Simulation summary

According to PET-MAD-S 1.6 (machine-learned potential), PbHf₅ (#65) has a formation energy of -0.07 eV/atom.